First-principles data

| formula | space group | functional | highest phonon at Γ with LO-TO splitting [cm⁻¹] |
|---|---|---|---|
| silver orthomolybdate | Fd$\bar{3}$m | HSEsol | 921 |
| spinel cobaltosic oxide | - | BLYP | 605 |